Computed values

Q: What does optB86b-vdW give for a neutral Pt interstitial in Ir2Pt6GeSi7 (space group Pm) (32-atom cell, from the pure elements) (remark: doubtful: it includes the strain energy of another functional's geometry)?
A: The energy of formation is 2.3 eV.

Q: What does r²SCAN give for the point defect Va_Mn[0] in WMn2Pt9 (space group #123) (vs. pure elements, 24 atoms/cell)?
A: The energy of formation is 2.8 eV.